Computed values

[PBEsol] GeSc2Te4, nanosheet: mean nearest-neighbor separation = 2.823 Å, geometric thickness (center to center of the outermost atoms) = 10.73 Å, lattice constant a = 4.021 Å, ⟨d⟩ from the Sc site to its 6 NNs = 2.897 Å
[PBEsol] orthorhombic zinc indium selenide (Aem2), +2.4% biaxial strain parallel to (001), zero out-of-plane strain: mean nearest-neighbor separation = 2.538 Å, shortest bond length from Se to its first coordination sphere = 2.467 Å, longest Se bond length in the first coordination shell = 2.665 Å
[PBE+D3(BJ)] rhombohedral MoSeTe (R3m), shear strain of +6.75% between the [1-100] and [11-20] directions: mean nearest-neighbor separation = 2.575 Å, shortest bond length from Te to its first coordination sphere = 2.687 Å, longest Te bond length in the first coordination shell = 2.735 Å
[PBEsol] rhombohedral PtCrO2 (R-3m), with the lattice vectors of PtCoO2: mean nearest-neighbor separation = 1.918 Å, ⟨d⟩ from the Cr site to its 6 NNs = 1.907 Å
[LDA] monoclinic Ge2SiN4 (Pm), +2% [010] uniaxial strain, lateral dimensions fixed: mean nearest-neighbor separation = 1.786 Å, shortest bond length from N to its first coordination sphere = 1.736 Å, longest N bond length in the first coordination shell = 1.863 Å
[PBE] rhombohedral Zn3Ga2O6 (R3m), +2% biaxial strain parallel to (0001), zero out-of-plane strain: mean nearest-neighbor separation = 2.009 Å, shortest bond length from Ga to its first coordination sphere = 1.907 Å, longest Ga bond length in the first coordination shell = 2.136 Å
[PBE] orthorhombic Zn6CN2Te (Pmn21), +3.6% biaxial strain parallel to (100), zero out-of-plane strain: mean nearest-neighbor separation = 1.988 Å, shortest bond length from Zn to its first coordination sphere = 1.919 Å, longest Zn bond length in the first coordination shell = 2.074 Å
[PBEsol] FeVSe2Te2, sheet, on the lattice of FeVS2Te2 (remark: doubtful): mean nearest-neighbor separation = 2.437 Å, geometric thickness (center to center of the outermost atoms) = 3.446 Å, ⟨d⟩ from the Se site to its 3 NNs = 2.403 Å
[PBE+D3(BJ)] orthorhombic silicon(IV) sulfide, -2.25% [010] uniaxial strain, lateral dimensions fixed: mean nearest-neighbor separation = 2.139 Å, shortest bond length from Si to its first coordination sphere = 2.139 Å, longest Si bond length in the first coordination shell = 2.139 Å
[PBEsol] RhCo (P-6m2), +1.5% biaxial strain in the (11-20) plane, other dimensions held: mean nearest-neighbor separation = 2.595 Å, shortest bond length from Rh to its first coordination sphere = 2.595 Å, longest Rh bond length in the first coordination shell = 2.649 Å
[PBE] SnSi5C6 (R3), -2.25% uniaxial strain along [1-100], other dimensions held: mean nearest-neighbor separation = 1.900 Å, shortest bond length from Si to its first coordination sphere = 1.854 Å, longest Si bond length in the first coordination shell = 1.973 Å
[PBE+D3(BJ)] monoclinic CdAsTe3 (C2/m), with the lattice vectors of CdPTe3: mean nearest-neighbor separation = 2.654 Å, ⟨d⟩ from the As site to its 4 NNs = 2.568 Å
[PBE] Li2Fe3TeO8 (P63mc), +4.5% biaxial strain in the (0001) plane, other dimensions held: mean nearest-neighbor separation = 2.003 Å, shortest bond length from O to its first coordination sphere = 1.909 Å, longest O bond length in the first coordination shell = 2.224 Å
[r2SCAN] monoclinic Pb2Sn8Se5Te5 (Cm), -2.4% biaxial strain parallel to (001), zero out-of-plane strain: mean nearest-neighbor separation = 2.933 Å, shortest bond length from Se to its first coordination sphere = 2.811 Å, longest Se bond length in the first coordination shell = 3.346 Å
[PBEsol] monoclinic ordered Ge0.75Si0.25 (C2/m), +1.6% biaxial strain parallel to (100), zero out-of-plane strain: mean nearest-neighbor separation = 2.424 Å, shortest bond length from Ge to its first coordination sphere = 2.428 Å, longest Ge bond length in the first coordination shell = 2.497 Å
[PBEsol] HfNbTi2Si4 (Pmmm), +1.6% biaxial strain in the (100) plane, other dimensions held: mean nearest-neighbor separation = 2.632 Å, shortest bond length from Hf to its first coordination sphere = 2.701 Å, longest Hf bond length in the first coordination shell = 2.959 Å